1. AgCd<sub>2</sub>GaS<sub>4</sub> [#31], neutral S monovacancy (V<sub>S</sub>), site 2a at 0 0.82 0.16, S-rich: r²SCAN unrelaxed defect formation energy 3.68 eV, variation of the total magnetic moment 0.0 μ_B
2. FeCo3Al4 [P4/mmm], neutral Fe vacancy, Fe-rich: r²SCAN unrelaxed defect formation energy 1.02 eV, variation of the total magnetic moment 2 μ_B
3. InHf<sub>3</sub>N<sub>2</sub> [#194], neutral N monovacancy (V<sub>N</sub>), N-rich: r²SCAN unrelaxed defect formation energy 3.95 eV
4. Sr<sub>2</sub>Cu<sub>2</sub>CoO<sub>2</sub>S<sub>2</sub> [#139], neutral Sr monovacancy (V<sub>Sr</sub>), Sr-rich: r²SCAN unrelaxed defect formation energy 5.94 eV